## MnGaAlO₄ (Cmcm, #63), neutral Al-on-Ga antisite, cell size N_atoms = 28
hybrid DFT (HSE06) results
remark: not the ground state
calculated widest band gap in the vicinity of the Fermi level: 2.748 eV
calculated electronic gap between occupied and empty levels: 2.748 eV
total spin moment ms of the cell: 20 μB
largest single-site spin moment (m_max): 4.478 μB

## SrSc₂Te₄ (P2₁/m, #11), neutral vacant Sr site, 28-atom supercell, elemental reference states
DFT (r2SCAN) results
E_f: 4.88 eV

## Mg2CdZnO4 (P-4m2), Ag substituting for Zn, 1 in 8
mBEEF results
total spin moment ms of the cell: 1 μB
largest single-site spin moment (m_max): 0.373 μB

## ordered Hf₀.₂₅Zr₀.₇₅Zn₂ (P3m1, #156), neutral vacant Zn site (site 1 of 4), cell size N_atoms = 36
r2SCAN+SOC results
density of states within about 0.4 eV of the Fermi energy: 0.918 states/eV per atom

## ZrAgZn₂ (Fm3̄m, #225)
r2SCAN+SOC results
enthalpy of formation: -0.18 eV/atom

## ordered Cd₀.₂Zn₀.₈S₀.₄Te₀.₆ (Cm, #8), (010) face, 4.2 Å thick film
hybrid DFT (HSE06) results
surface formation energy: 0.21 J/m^2

## V₂NiSi₂ (C2/m, #12)
hybrid DFT (HSE06) results
density of states within about 0.2 eV of the Fermi energy: 0.270 states/eV per atom

## Te₄O₉ (R3̄, #148), Se dopant on an O site (site 2 of 3), 1/18 substitution
r2SCAN+D3(BJ) results
c-axis lattice parameter: 15.31 Å
ΔV/V (per-atom volumes): 8.162 %